At the r²SCAN level, the (001) surface of In3AsS2 (space group Pmma) shows a surface energy of 0.48 J/m2.
At the r²SCAN level, a (001) slab of TeSeO4 (space group No. 46) shows a surface energy of 0.41 J/m2.
According to PBEsol, a (111) slab of Ti6ZnSb (space group No. 200) has a surface energy of 1.91 J/m2.
At the r2SCAN+rVV10 level, a (111) slab of CsCl-type TaMo shows a surface energy of 3.65 J/m2.
According to r²SCAN, a (111) slab of rooseveltite (bismuth(III) arsenate) has a surface energy of 0.45 J/m2.
At the r²SCAN level, a (113) slab of Ti2Si3 (space group No. 59) shows a surface energy of 1.73 J/m2.
At the r2SCAN+rVV10 level, a (100) slab of TlBiP2S6 (space group No. 4) shows a surface energy of 0.28 J/m2.
According to r²SCAN, the (110) surface of Ta2Ge (space group I4/mmm) has a surface energy of 1.97 J/m2.